Simulation summary

Ag5Al7 (Pm), point defect C_{i}⁰, supercell size: 24 atoms by r²SCAN -> maximum host-atom displacement 0.308 Å
BaGa3Si (I4mm), point defect Ba_{i}⁰, supercell size: 45 atoms by r²SCAN -> maximum host-atom displacement 2.465 Å
BaRhO6I (P312), point defect Rh_{i}⁰, supercell size: 27 atoms by r²SCAN -> maximum host-atom displacement 1.280 Å
Zr3TaN2 (Cmcm), point defect O_{i}⁰, supercell size: 24 atoms by r²SCAN -> maximum host-atom displacement 0.265 Å
In3Al3B2N8 (Cmm2), point defect V_{N}⁰ (site 4 of 4), supercell size: 32 atoms by r²SCAN -> maximum host-atom displacement 0.546 Å
Ca2ZnNSb (P4/mmm), point defect Zn_{Ca}⁰, supercell size: 30 atoms by r²SCAN -> maximum host-atom displacement 0.474 Å
Ba2Mg6Ge3 (P31m), point defect N_{i}⁰, supercell size: 33 atoms by r²SCAN -> maximum host-atom displacement 0.266 Å
ZnIn2TiO6 (R3), point defect V_{O}⁰ (3-fold site), supercell size: 40 atoms by HSE06 -> maximum host-atom displacement 0.476 Å
La5Ru2Zn (Fmmm), point defect N_{i}⁰, supercell size: 32 atoms by r²SCAN -> maximum host-atom displacement 0.348 Å
Cd2InSbO6 (R3), point defect O_{i}⁰, supercell size: 30 atoms by r²SCAN -> maximum host-atom displacement 0.510 Å
Hf3CrAl2C2 (P3m1), point defect O_{i}⁰, supercell size: 32 atoms by r²SCAN -> maximum host-atom displacement 0.101 Å
Pb3SnS4 (Pm), point defect Sn_{i}⁰, supercell size: 32 atoms by rVV10 -> maximum host-atom displacement 0.521 Å
Zn2Ga (I4/mmm), neutral N interstitial, 27-atom cell by r²SCAN -> maximum host-atom displacement 0.257 Å
Ca5InSi2 (Fmmm), point defect In_{Si}⁰, supercell size: 32 atoms by r²SCAN -> maximum host-atom displacement 0.164 Å
Cd5ZnS5Te (Cm), point defect H_{i}⁰, supercell size: 36 atoms by r²SCAN -> maximum host-atom displacement 1.218 Å
CdSb2O6 (P-31m), point defect H_{i}⁰, supercell size: 27 atoms by PBEsol -> maximum host-atom displacement 0.215 Å
SnSi6CGe6 (P1), point defect V_{Si}⁰ (site 3 of 6), supercell size: 28 atoms by r²SCAN -> maximum host-atom displacement 0.499 Å
TaVO5 (Pmc21), point defect Cu_{i}⁰, supercell size: 28 atoms by r²SCAN -> maximum host-atom displacement 0.662 Å
NiZrF6 (R-3), point defect V_{Ni}⁰, supercell size: 32 atoms by r²SCAN -> maximum host-atom displacement 0.305 Å
ScIn6GaN8 (C2/m), point defect Ga_{In}⁰ (site 2 of 3), supercell size: 32 atoms by r²SCAN (remark: doubtful: the cells may differ in a second way, such as a distortion that only some of them made, so their differences needn't come from the stated change) -> maximum host-atom displacement 0.307 Å
Hf6RuGa2 (P-62m), point defect V_{Hf}⁰ (14-fold site), supercell size: 27 atoms by r²SCAN -> maximum host-atom displacement 0.267 Å
ordered InAs0.8Sb0.2 (Cm), point defect In_{i}⁰, supercell size: 30 atoms by r²SCAN -> maximum host-atom displacement 0.296 Å
PtPd9Ag2 (P4/mmm), point defect Ag_{Pd}⁰ (site 2 of 4), supercell size: 24 atoms by r²SCAN -> maximum host-atom displacement 0.023 Å
RuCoPbO6 (P312), point defect Pb_{i}⁰, supercell size: 27 atoms by r²SCAN -> maximum host-atom displacement 0.320 Å